- TaW₂ZrSe₅S₃ (space group Pm, No. 6): r2SCAN+D3(BJ) electronic DOS in a window of about ±0.4 eV centered on the Fermi energy 0.422 states/eV per atom, energy relative to the composition-weighted average of TaW₂ZrS₈ and TaW₂ZrSe₈ in their Pmm2 forms 7.477 meV per atom
- MgZnCd₂O₄ (space group Amm2, No. 38): GGA-PBEsol hole effective mass m_h* harmonically averaged over directions 0.357 m_e, Hill shear modulus 22.66 GPa, E_VRH 63.55 GPa, largest normal-mode wavenumber at the simulation cell's Brillouin-zone center 566.6 cm^-1, energy relative to the composition-weighted average of MgZn₃O₄ and MgCd₃O₄ in their Amm2 forms 0.370 meV per atom, isotropic Poisson ratio (VRH) 0.402
- In₄Al₂Ga₂S₃Se₅ (space group Pm, No. 6): PBE+D3(BJ) ΔE_f -0.59 eV per atom
- boron arsenide, Ge-for-As substitution (GeAs) in a sheet, 1 out of 16: GGA-PBEsol work function Φ 5.00 eV
- Mn₂AuAl (space group Pmmm, No. 47), (110) surface plane, thickness t = 6.7 Å: GGA-PBEsol work function Φ 4.66 eV
- ordered NiGe₀.₅Si₀.₅ (space group Pmc2₁, No. 26), (010) surface plane, thickness t = 11.2 Å: GGA-PBE electronic DOS in a window of about ±0.2 eV centered on the Fermi energy 0.500 states/eV per atom
- Nb₂VCN₂ (space group I4/mmm, No. 139), (110) surface plane, thickness t = 6.5 Å: PET-OMat-S (machine-learned potential) surface formation energy 1.04 J/m^2
- ordered Cd₀.₂₅Zn₀.₇₅O (space group P3m1, No. 156), neutral Cd vacancy defect (VCd), calculated in a cell of 32 atoms: GGA-PBE (remark: doubtful: the moment doesn't fit the electron count, so bands are partly filled on this k-mesh) total spin moment m_s of the cell 1.796 μB, largest on-site spin moment 0.346 μB
- vacancy-ordered double perovskite cesium tin(IV) chloride, (110) surface plane, thickness t = 7.3 Å: PBEsol+D3(BJ) electron affinity χ 4.00 eV
- TiO2 (space group Pnma): HSE calculated energy band gap 4.80 eV; vs expt.: TiO2 (phase not stated): band gap = 3.03 eV (300 K)
- Mg₂CdO₃ (space group Immm, No. 71), (010) surface plane, thickness t = 9.0 Å: GGA-PBE surface formation energy 0.61 J/m^2
- K3TaNb2O9 (space group Amm2), neutral Nb vacancy, 30-atom cell: r²SCAN (remark: doubtful) total spin moment m_s of the cell 3 μB
- Ge₇Si₅ (space group P3m1, No. 156): LDA calculated ε(lowest unoccupied) − ε(highest occupied) 0.140 eV
- orthorhombic platinum silicide (space group Pnma, No. 62), Sb-for-Si substitution (SbSi), doped with 25% antimony: LAK electronic DOS in a window of about ±0.4 eV centered on the Fermi energy 0.298 states/eV per atom
- anosovite-type tantalum(V) nitride, (001) surface plane, thickness t = 5.2 Å: GGA-PBE electron affinity χ 4.44 eV
- CdCl2-type manganese chloride, 2D sheet, 3-layer: HSEsol (remark: not the ground state) magnetic moment per atom 1.67 μB/atom